Calculated properties

AM05 run on B6 Nb1 Sc2 (space group P6/mmm, hexagonal) finished: density of electronic states g(E) within roughly 0.2 eV on either side of the Fermi level = 0.180 states/eV per atom
r²SCAN run on C2 W1 (space group R-3m, rhombohedral) finished: average volume per atom = 9.2 Å³ per atom
r²SCAN run on B1 magnesium telluride, (111)-plane biaxial strain: +3% finished: E(ε) − E(0) = 14.97 meV per atom, avg. in-plane stress (+ = tension) = 2.914 GPa
r²SCAN run on cadmium selenide (CdSe) (space group R3m, rhombohedral) finished: lowest optical phonon frequency at Γ (imaginary shown as negative) = 24.43 cm⁻¹